Within r2SCAN+D3(BJ), a 2D sheet of Bi5SbS4Te5 [Cm, monoclinic] (1 layer thick) is found to have a hole mass (harmonic mean over directions) of 1.176 m_e. ZnRbI3 [C2/m, monoclinic] was studied in EV93 (remark: doubtful), where its hole mass (harmonic mean over directions) equals 1.144 m_e.